{"compound": "cubic Mo", "space_group": "Im-3m", "system": "(100) cleavage with Mn replacing Mo atoms at the fracture plane, 2.52 Mn atoms/nm² (1 per 4 primitive surface cells), charge-neutral supercell, cleaved between atomic layers 1.58 Å apart", "method": "r2SCAN", "remark": "not checked against measurements; r2SCAN probably overstates the clean faces' magnetism", "W_sep(with Mn) − W_sep(pure) per Mn atom for rigid cleavage [eV]": -1.68, "critical cleavage stress σc for rigid separation [GPa]": 40.2, "relative change in maximum cleavage stress compared with the pristine crystal [%]": -6.3}